1. gaseous H2O⁺, doublet, cation of: water: ωB97X-D3(BJ) O Hirshfeld charge 0.31 e, partial charge per H atom (Hirshfeld) 0.34 e, Hirshfeld atomic spin population of oxygen 0.95, Hirshfeld ρs per H atom 0.03